DFT results

gas-phase dissociation AcOMe⁻ (in loosely held pieces) → CH3OCO⁻ + CH3, parent molecule: methyl acetate by ωB97M-V//ωB97X-D3(BJ) (remark: not checked against measurements; the ion is at best metastable) -> dissociation energy at 0 K 2.33 eV